Calculated properties

[DFT (r2SCAN)] In4Al3P2As5 (P1, triclinic), neutral As on the Al site (next to 4 As), cell size N_atoms = 28: calculated largest gap near E_F = 0.323 eV, calculated E_gap (HOMO-LUMO) = 0.323 eV
[HSE12s] Ti6In2N (P-3m1), (10-10) surface, 15.3 Å film (remark: doubtful: it includes the strain energy of another functional's geometry): surface energy σ = 1.7 J m⁻²
[PET-OMat-S (machine-learned potential)] NiCu3Ru5 (Imm2): compression modulus = 217 GPa
[MS1] YScSi (I4/mmm, tetragonal): density of states within about 0.2 eV of the Fermi energy = 1.080 states/eV per atom
[DFT (r2SCAN)] Mg4Pt4Zn3In (P-43m) (remark: doubtful): density of states within about 0.4 eV of the Fermi energy = 0.361 states/eV per atom, mixing energy relative to MgPtIn and MgPtZn in the F-43m structure = 21.78 meV atom⁻¹
[DFT-PBEsol] MgN6 (Fddd) (remark: doubtful: it relaxed to a cell whose proportions differ from the given one's by over 8%): ε_s = 4
[hybrid DFT (HSE06)] (11-20) Co2PtNiCu4 surface (P3m1, trigonal), 3.8 Å slab (remark: doubtful: it includes the strain energy of another functional's geometry): surface energy σ = 1.6 J m⁻²
[r²SCAN+D3(BJ)] HSbS2 (P-1, triclinic): a-axis length = 3.898 Å, unit-cell edge length b = 5.933 Å, c = 7.546 Å
[DFT-PBEsol] GaAl3N4 (P-4m2, tetragonal), Cd-on-Al substitution (site 2 of 2), 1 of 24 replaced: total magnetization of the cell = 1 μ_B, largest atomic spin magnetic moment = 0.146 μ_B
[optPBE-vdW] Ti8CN3 (P-4m2, tetragonal): density of states within about 0.4 eV of the Fermi energy = 0.560 states/eV per atom
[DFT (r2SCAN)] (100) Sc4GeO8 surface (C2/m, monoclinic), 10.1 Å slab: surface energy σ = 1.3 J m⁻²
[DFT (r2SCAN)] La2FeAlO6 (C2/m, monoclinic), Ge-on-Al substitution, 1 of 4 replaced (remark: not the ground state): total magnetization of the cell = 19 μ_B, largest atomic spin magnetic moment = 3.955 μ_B
[DFT (LDA)] (100) CaRh2GaGe surface (P4/nmm, tetragonal), 8.3 Å slab: density of states within about 0.2 eV of the Fermi energy = 0.467 states/eV per atom
[DFT-PBEsol] (100) Zr2Co2Sn surface (Cmmm, orthorhombic), 5.8 Å slab: electron work function = 4.0 eV
[PET-MAD-S 1.6 (machine-learned potential)] (110) ScTi4Rh5 surface (P4/mmm, tetragonal), 8.4 Å slab: surface energy σ = 1.8 J m⁻²
[HSEsol] (001) Sr2SnS3 surface (C2/c, monoclinic), 7.9 Å slab: calculated lowest direct band-gap energy E_dir = 2.706 eV
[vdW-DF-cx] Ba2AgSbO6 (I4/m), (100) surface, 5.6 Å film: calculated lowest direct band-gap energy E_dir = 0.195 eV
[hybrid DFT (HSE06)] CsSiTe3 (Cc, monoclinic): calculated largest gap near E_F = 1.962 eV, calculated E_gap (HOMO-LUMO) = 1.962 eV
[rev-vdW-DF2] Cs2AgPbBr3Cl3 (Fmm2, orthorhombic) (remark: doubtful: it includes the strain energy of another functional's geometry): ΔE_f = -1.4 eV atom⁻¹
[DFT (r2SCAN)] BaVO2H (P4/mmm, tetragonal): density of states within about 0.4 eV of the Fermi energy = 0.266 states/eV per atom, spin polarization ratio near the Fermi energy = 99.89 %, largest atomic spin magnetic moment = 1.581 μ_B
[PBEsol+DMFT] Li2AgMnCl6 (P1, triclinic), Se-on-Cl substitution (site 5 of 6), 16.7% Se-doped: largest long-lived d-shell local moment in the paramagnetic state = 4.282 μ_B, largest unscreened (instantaneous) d-shell local moment = 4.369 μ_B
[vdW-DF-cx] TiSn2S2Se4 (Cm, monoclinic), I-on-Se substitution (site 1 of 4), 1 of 12 replaced (remark: doubtful: it includes the strain energy of another functional's geometry): ΔE_sub = -0.7 eV
[DFT (LDA)] Al3As2Sb (P63mc), (10-10) surface, 10.7 Å film: conduction band minimum below the vacuum level = 4.0 eV
[BEEF-vdW] CaCoOS (Cmc21), neutral H interstitial, 32-atom cell, from the pure elements (remark: doubtful: it includes the strain energy of another functional's geometry): E_f = 0.8 eV